First-principles data

According to LAK on r2SCAN geometries, an O atom (bonded to 2 In and 2 Zn; 2.72 Å from the defect) at an O vacancy holding one H (charge +1; as H on metal; the missing O was bonded to 3 In and 1 Zn; nearest metals Zn at 1.8 Å, In at 2.1 Å, In at 2.4 Å, In at 2.5 Å and Ga at 3.6 Å) in InGaZnO₄ in the amorphous phase (remark: such values missed their lab check; a learned potential made the glass) has a ¹⁷O quadrupolar coupling constant C_Q of -1.82 MHz.
According to r2SCAN+rVV10//rev-vdW-DF2, the reaction Mo(CH3NCH2)* → Mo* + CH3NCH2* on Mo(321) (remark: this method puts whole depositions too far uphill) has a ΔE of reaction with adsorbates at infinite separation of 0.06 eV.
At the ωB97M-V//ωB97X-D3(BJ) level, gaseous C6H6 (SMILES CC1=CC=C[C]1) (remark: not checked against measurements) shows an adiabatic electron affinity (EA_a) of 1.62 eV.
According to rev-vdW-DF2//r2SCAN+rVV10, the removal of one surface atom as TaF5(g) on rearranged OH-terminated amorphous Ta₂O₅ after adsorption of 6.3 HF/nm² (surface unit cell of 1.27 nm²) (remark: not checked against measurements; a rebuilt layer, which a real surface needn't reach; an upper bound; one patch of a glass that a learned potential made) has an E_rem, lowest value among the sites found, any ligands sourced from the surface of 5.12 eV.
At the PBEsol on HSE06 geometries level, the Ru_Hf defect in monoclinic HfO₂ (charge -3, spin 1/2, about C1 symmetry, nucleus: Ru with 4 O at 2.02 to 2.13 Å and 1 Hf at 2.67 Å, part of the defect and with the most spin) (remark: transition-metal guests' couplings missed their lab check; this charge is never the stable one; the orbital term is left out, and may be large) shows an isotropic HFCC of ¹⁰¹Ru of -193 MHz and a dipolar hyperfine coupling T of ruthenium-101 (A∥ = a_iso + 2T) of -26.9 MHz.
According to scalar-relativistic PBE0, an isolated pair of neutral H and In atoms (lowest electronic state found, head-on collision, by centre-of-mass energy) (remark: not checked against measurements) has a classical turning point at 1 eV of 1.241 Å, a classical turning point at 3 eV of 1.152 Å, a classical turning point at 10 eV of 0.973 Å, a classical turning point at 30 eV of 0.754 Å, a classical turning point at 100 eV of 0.522 Å and a classical turning point at 300 eV of 0.3525 Å.
At the r2SCAN+rVV10 with PBEsol's Born charges and ε∞ level, perovskite-phase SrTiO₃ with Mg occupying 1 of the Ti sites and La occupying 2 of the Sr sites in 4 formula units (lowest-energy configuration found, zero stress, space group P1, pseudocubic axes a ≤ b ≤ c, single-domain response at 0 K and constant strain) (remark: this method missed its lab check; the cell is polar, so this may be a frozen ferroelectric's response; omits the quantum motion that keeps real SrTiO3 non-polar) shows a lowest principal static dielectric constant of 56.5, an intermediate principal value of the static permittivity tensor of 72.9 and a maximum principal static relative permittivity of 143.
According to PBE0-D3(BJ)/SMD//B3LYP-D4, the conversion of HF and SiHCl(SiH₃)₂ to HCl and SiHF(SiH₃)₂ in an aqueous medium (undissociated species, c = 1 mol/L, pure H2O as implicit solvent only) (remark: checked against only a few measurements; the continuum hydrates HF too weakly) has a reaction free energy at 25 °C of -7.7 kJ mol⁻¹.
According to HSE06 on r2SCAN geometries, an O atom (bonded to 1 In, 1 Ga and 1 Zn at 1.81 to 2.13 Å) in amorphous In-Ga-Zn-O (In:Ga:Zn = 3:2:1) (defect-free, melt-quenched sample 2) (remark: such values missed their lab check; a learned potential made the glass) has a ¹⁷O quadrupolar coupling constant C_Q of -5.46 MHz.
At the ωB97M-V//ωB97X-D3(BJ) level, gaseous ZrOI⁺ (cation of: iodooxozirconium) shows a ground-state spin multiplicity (2S + 1) of 1.
At the transition-state theory on rev-vdW-DF2//r2SCAN+rVV10 level, the etch step CH3Cl(g) → CH3 (on 1 O) + Cl (on 1 Ti) (CH3Cl breaking its C-Cl bond) on bare anatase TiO₂(001) (surface unit cell of 1.28 nm²) (remark: not checked against measurements) shows a log10(rate/s⁻¹) per free site, from the gas at 1 Torr and 25 °C of -5.0, a log10(rate/s⁻¹) per free site, from the gas at 1 Torr and 250 °C of -2.2, a log10(rate/s⁻¹) per free site, from the gas at 1 Torr and 600 °C of -0.4, a log10(k/s⁻¹) from the adsorbed state at 25 °C of -2.0, a log10(k/s⁻¹) from the adsorbed state at 250 °C of 4.0 and a log10(k/s⁻¹) from the adsorbed state at 600 °C of 7.3.
At the r2SCAN ΔSCF level, the Nᵢ defect in monoclinic ZrO₂ (charge +1, atom: Zr with 7 O at 2.07 to 2.33 Å and 1 N at 2.47 Å, 2.5 Å from the defect) (remark: such values missed their lab check, which had only other elements) shows a Zr 3d binding energy shift with respect to the pristine bulk of 0.10 eV, an initial-state term of ΔE_B(Zr 3d) (defective minus perfect crystal) of 0.19 eV and a screening contribution to the Zr 3d binding-energy shift with respect to the pristine crystal of -0.09 eV.
According to HISS, an interstitial O₂ molecule in amorphous In-Ga-Zn oxide (In:Ga:Zn = 3:1:2) (void-adjacent site where it sits as triplet O₂ in charge state 0, neither O bonded to a metal) (remark: a learned potential made the glass; not checked against measurements, and a related check on crystals missed; one site in one model; includes a lasting rearrangement of the glass) has an E_CBM - E(0/2-) of 1.25 eV, an E_CBM - E(0/-) of 1.81 eV and an E_CBM - E(-/2-) of 0.68 eV.
At the DFT (r2SCAN) level, an N atom (bonded to 5 Ti at 2.02 to 2.13 Å; 2.7 Å from the defect's centre; 2.3 Å into the electrode from the electrode's outer plane) at Si on Ti's site (0.4 Å outside the electrode's outer plane) in a stack of monoclinic HfO2(010) between TiN(001) electrodes with 3.7 more O per nm² (remark: one small model of the interface) shows a ground-state Bader charge of N of -1.71 e.
According to r2SCAN-D4/SMD//B3LYP-D4, the aqueous oxidation of the Si-Si bond of Si(OH)F-Si on an edge of a ten-atom cage cut from silicon and capped with H, as on a (100) face (a cluster model of silicon) by peracetic acid (stepwise oxidative pathway, 1 M etchant, 3 added explicit waters) (remark: this method missed its lab check; the change with temperature is unreliable) has a log10 of the reaction rate per bond in 1/s from the Eyring equation at 80 °C with 1 M etchant of 5.5.
According to DFT-PBEsol, layered hexagonal (held flat) ZnO with Li on 25% of the cation sites and Sc on 25% of the cation sites (stress-free, one quasi-random Zn24Li12Sc12O48 cell) (remark: not checked against measurements) has a unit-cell parameter a of 3.488 Å and a lattice constant c of 4.360 Å.
According to HSE06 on r2SCAN geometries, an O atom (bonded to 3 Ga; 3.26 Å from the defect) at an O vacancy holding one H (charge +1; as H on metal; the missing O was bonded to 3 Ga; nearest metals Ga at 1.8 Å, Ga at 1.8 Å, Ga at 2.2 Å, Ga at 3.5 Å and Ga at 3.9 Å) in amorphous In-Ga mixed oxide with a molar In-to-Ga ratio of 1:5 (remark: such values missed their lab check; a learned potential made the glass) has a ¹⁷O quadrupolar coupling constant C_Q of -4.74 MHz.
At the PBE0-D3(BJ)//ωB97X-D3(BJ) level, the gas-phase dissociative ionization e⁻ + Rh(C5Me5)(C2H4) → Rh(C2H4) + C5Me5⁺ + 2 e⁻ (remark: not checked against measurements) shows a thermochemical threshold at 0 K of 9.83 eV.
According to DFT (r2SCAN), magnesium at the coincidence-lattice interface of molybdenum (110) with the oxygen-terminated (0001) face of α-quartz SiO₂ (1 solute per 1.19 nm², 17:6 surface unit cell match, twist angle 4.7°, SiO₂ strain -0.9% and -4.3%) (remark: this method missed its lab check; an idealized interface, with no sites tried inside the SiO2; the partner has distorted; the conductor would break within itself first; the fracture surfaces are metastable; the bare oxygen-rich face may have a lower form) has a Rice-Wang embrittlement energy per solute atom, signed negative for embrittlers and positive for cohesion enhancers, solute ending up on the Mo fracture surface of -0.64 eV and a change in work of separation per unit area (solute on the Mo fracture surface) of -0.09 J/m2.
According to ωB97M-V with measured sublimation enthalpies, the reaction Ru(EtCp)(dmpd)(g) + 4 H2(g) → Ru(s) + 7 C2H4(g) (dmpd: 2,4-dimethylpentadienyl) (remark: this method missed its lab check) has a Δ_rH(298 K) of 2.06 eV.
According to optB88-vdW//rev-vdW-DF2, the SiFI₂* → SiI₂* + F* step on ruthenium/silicon-terminated CsCl-type RuSi(110) (remark: not checked against measurements) has a ΔE of reaction with adsorbates at infinite separation of 0.97 eV.
At the B3LYP-D4/C-PCM level, the third transition state for Si–O bond cleavage in Si(OSiH₃)₂Cl-OSiH₃ (SiO₂ cluster model) by HF in water (3 further explicit waters, etchant at 1 mol/L, associative path; at this point: Si-O breaks) shows a Si–O_LG distance (LG: leaving group) of 2.290 Å and an absolute value of the imaginary frequency of 142 cm-1.
At the ωB97M-V/SMD//B3LYP-D4 with 12 explicit outer waters level, the aqueous equilibrium [WOF(OH)2(H2O)2] + HF ⇌ [WOF2(OH)(H2O)2] + H2O (remark: not checked against measurements, and ωB97M-V/SMD's mean absolute error on binding constants is 1.8 log units) shows a base-10 logarithm of the equilibrium constant at 25 °C of 1.9 and a standard Gibbs energy of reaction (Δ_rG°) at 25 °C of -10.6 kJ mol⁻¹.
According to DFT (r2SCAN), C substituting for Si at the interstitial-type Frank partial in Si (Fd3̄m) (Burgers vector 1/3⟨111⟩, line along ⟨110⟩, fault plane (111), core structure: 5/7 ring, with every atom fourfold, one defect per 15.4 Å of line) (remark: this method missed its lab check) has a defect–dislocation interaction energy, attraction counted as positive, Fermi energy 0.16 eV above the valence band edge of 1.65 eV and a defect–dislocation interaction energy, attraction counted as positive, Fermi energy 0.42 eV above the valence band edge of 1.65 eV.